{"formula": "tetragonal Al₄Co₃Rh", "sg": "P4/mmm", "case": "uniaxial strain ε = +1.5% along [001]", "xc": "SOGGA", "volume per atom [Å3/atom]": 11.8}
{"formula": "hexagonal MoLiRbO₄", "sg": "P6₃", "xc": "DFT (PBEsol)", "volume per atom [Å3/atom]": 17.9}
{"formula": "Co5CuTi6", "sg": "Cmmm", "case": "+2% biaxial strain in the (100) plane, other dimensions held", "xc": "DFT (r2SCAN)", "net magnetization [μB per atom]": 0.30}
{"formula": "orthorhombic SnO", "sg": "Pmn2₁", "experimental value": "SnO (P4/nmm): smallest direct gap = 2.27 eV", "xc": "rev-vdW-DF2", "calculated smallest valence-to-conduction band gap at the same k-point [eV]": 2.069}
{"formula": "trigonal Ac₂NOCl", "sg": "P3m1", "xc": "SevenNet-l3i5 (machine-learned potential)", "lowest zone-centre optic mode frequency (negative when imaginary) [cm⁻¹]": 66.88}
{"formula": "monoclinic W₂V₃", "sg": "C2/m", "xc": "hybrid DFT (HSE06)", "calculated band-gap energy [eV]": 0.00}
{"formula": "tetragonal AlCuFe", "sg": "P4/nmm", "case": "all spins aligned parallel", "xc": "hybrid DFT (HSE06)", "N(E) within ~0.4 eV of EF [states/eV per atom]": 0.267, "spin polarization near the Fermi level [%]": -16.49, "maximum site-projected spin moment [μB]": 2.631}
{"formula": "rhombohedral SnCu₆", "sg": "R3̄m", "xc": "DFT-LDA", "N(E) within ~0.2 eV of EF [states/eV per atom]": 0.287}